Simulation summary

Crystal; Space group; System; Theory; Cutoff frequency for 50% of the phonon heat transport in 100 nm grains [cm⁻¹]; Cutoff frequency for 90% of the phonon heat transport in 100 nm grains [cm⁻¹]
AgCrP₂Se₆; C2; temperature: 300 K; r²SCAN+rVV10; 28; 102
Ca3Bi2; P-3m1; at 600 K; r²SCAN+rVV10; 33; 113